Calculated properties

Experiment gives VN (Fm-3m) a shear modulus of 159 GPa (isotropic average). Experiment gives VN (cubic, Fm-3m) a Young's modulus of 380 GPa (298 K).
Q: What does r²SCAN give for VN (P63mc)?
A: The average DOS within approximately ±0.2 eV of the Fermi level is 0.463 states/eV per atom, the Fermi-surface average of v_F is 2.473 10⁵ m/s, the Voigt–Reuss–Hill shear modulus is 67.01 GPa, the polycrystalline Young's modulus (Hill) is 184.3 GPa, the elastic constant C11 is 307.5 GPa and the elastic constant C12 is 166.5 GPa.

Task: estimate the PBE result for tetragonal lutetium nickel borocarbide (No. 139).
Answer: average DOS within approximately ±0.2 eV of the Fermi level 0.505 states/eV per atom

Q: What does AM05 give for orthorhombic ordered Mo0.5W0.5N (No. 25)?
A: The average DOS within approximately ±0.2 eV of the Fermi level is 0.499 states/eV per atom and the Fermi-surface average of v_F is 5.533 10⁵ m/s.

Q: What does LDA give for rhombohedral TaVWC2 (No. 160) (fixed HfVWC2 cell)?
A: The average DOS within approximately ±0.2 eV of the Fermi level is 0.652 states/eV per atom.

Q: What does LDA give for orthorhombic ordered In0.5Ga0.5P (No. 59)?
A: The average DOS within approximately ±0.2 eV of the Fermi level is 0.479 states/eV per atom.

Task: estimate the LDA result for tetragonal Pb2MnN2 (No. 139).
Answer: average DOS within approximately ±0.2 eV of the Fermi level 0.248 states/eV per atom and maximum local spin moment 3.496 μ_B

Q: What does r²SCAN give for SbNbC2 (P63mc) (on the lattice of SbVC2)?
A: The average DOS within approximately ±0.2 eV of the Fermi level is 0.420 states/eV per atom.

Task: estimate the LDA (VWN) result for Ti2NbN3 (P-3m1) (+0.75% uniaxial strain along [0001]).
Answer: average DOS within approximately ±0.2 eV of the Fermi level 0.451 states/eV per atom

Task: estimate the vdW-DF-C09 result for trigonal CoZr3Ni2Si3 (No. 156).
Answer: average DOS within approximately ±0.2 eV of the Fermi level 0.562 states/eV per atom

Task: estimate the r²SCAN result for tetragonal Al2NP (No. 115).
Answer: average DOS within approximately ±0.2 eV of the Fermi level 0.044 states/eV per atom

Task: estimate the SCAN result for Bi2FeAlO6 (C2/m).
Answer: average DOS within approximately ±0.2 eV of the Fermi level 0.250 states/eV per atom and electron spin polarization in an energy window around E_F -56.71 %

Task: estimate the LDA+U result for tetragonal BaNi2Bi2O (No. 123) (remark: doubtful).
Answer: average DOS within approximately ±0.2 eV of the Fermi level 0.548 states/eV per atom

Q: What does PBE give for face-centered cubic metallic rhodium (P = 6 GPa)?
A: The average DOS within approximately ±0.2 eV of the Fermi level is 1.137 states/eV per atom and the Fermi-surface average of v_F is 6.939 10⁵ m/s.

Task: estimate the PBEsol result for monoclinic Hf2ZrWC4 (No. 12) ((100) biaxial strain, ε = -0.5%).
Answer: average DOS within approximately ±0.2 eV of the Fermi level 0.291 states/eV per atom, strain energy 1.117 meV/atom and half-trace of the in-plane stress tensor (compression negative) -2.899 GPa

Task: estimate the PBEsol result for MgTiCo6C2 (P4/mmm) (remark: doubtful: the average over energy may be far from the value at the Fermi level itself, and can even change the other way).
Answer: average DOS within approximately ±0.2 eV of the Fermi level 0.441 states/eV per atom

Task: estimate the PBE result for monoclinic CoPd2NiGe4 (No. 6) (P = 3 GPa).
Answer: average DOS within approximately ±0.2 eV of the Fermi level 0.306 states/eV per atom